Computed values

MnFeCo2 in P2/m (+2.4% biaxial strain in the (010) plane, other dimensions held) was studied in DFT-PBEsol, where its mean Fermi velocity equals 2.569 10⁵ m/s, its spin polarisation near the Fermi level equals -3.21 %, its largest spin moment on one atom equals 2.570 μB and its mean in-plane stress, positive in tension equals 9.195 GPa.
Within DFT (LDA), B2 TiFe (+3.6% biaxial strain in the (001) plane, other dimensions held) is found to have a mean Fermi velocity of 3.856 10⁵ m/s.
Within DFT (LDA), CdMnO2 in R-3m (at 15 GPa) is found to have a mean Fermi velocity of 2.406 10⁵ m/s and a largest spin moment on one atom of 4.315 μB.
ordered MnS0.5Se0.5 in P-6m2 (+1% uniaxial strain along [1-100]) was studied in DFT-PBEsol, where its mean Fermi velocity equals 3.061 10⁵ m/s, its largest spin moment on one atom equals 3.670 μB, its energy relative to the unstrained cell equals 0.193 meV/atom and its uniaxial stress, positive in tension equals 0.735 GPa.
Within DFT (LDA), NiSc in Pm-3m (+3% biaxial strain in the (001) plane) is found to have a mean Fermi velocity of 5.857 10⁵ m/s, an energy relative to the unstrained cell of 13.97 meV/atom and a mean in-plane stress, positive in tension of 5.258 GPa.
rock-salt TiC in Fm-3m (+2% biaxial strain in the (111) plane) was studied in DFT-PBE (remark: doubtful), where its mean Fermi velocity equals 5.217 10⁵ m/s.
AgIn in P3m1 (+1.6% uniaxial strain along [0001], other dimensions held) was studied in SCAN, where its mean Fermi velocity equals 9.713 10⁵ m/s, its energy relative to the unstrained cell equals 1.280 meV/atom and its uniaxial stress, positive in tension equals 1.527 GPa.
SiPb in P63/mmc was studied in DFT (r2SCAN) (remark: doubtful), where its mean Fermi velocity equals 9.184 10⁵ m/s.